Simulation summary

| compound | symmetry | case | theory | remark | result | observed |
|---|---|---|---|---|---|---|
| Sc2Ge(100) surface | No. 129 | slab thickness = 10.1 Å | rev-vdW-DF2 | - | density of electronic states g(E) within roughly 0.2 eV on either side of the Fermi level 1.135 states/eV per atom | - |
| HfZr4N(110) surface | No. 2 | slab thickness = 7.4 Å | DFT (r2SCAN) | - | γ_surf 1.9 J m⁻² | - |
| Cd2HgSe2Te | P3m1 | - | DFT (r2SCAN) | - | volume 31 Å³/atom | - |
| MgLa3Al2(10-10) surface | No. 164 | slab thickness = 9.3 Å | hybrid DFT (HSE06) | - | computed bandgap 0.0 eV | - |
| Chevrel-phase Mo3Te4 | - | Hf atom occupying a Mo lattice site, 1 out of 12 | DFT (r2SCAN) | - | substitutional energy -0.7 eV | - |
| BaAuZn2Ge | No. 107 | In atom occupying an Au lattice site, 1 out of 5 | DFT (r2SCAN) | - | density of electronic states g(E) within roughly 0.4 eV on either side of the Fermi level 0.346 states/eV per atom | - |
| ZnSe | R3m | - | hybrid DFT (HSE06) | - | computed largest spacing between adjacent energy levels near the Fermi level 2.461 eV; computed energy of the lowest unoccupied state relative to the highest occupied state 2.461 eV | ZnSe (F-43m): band gap 2.8 eV (bulk) |
| Au4InSn2 | No. 55 | - | DFT-PBEsol | doubtful | density of electronic states g(E) within roughly 0.4 eV on either side of the Fermi level 0.321 states/eV per atom | - |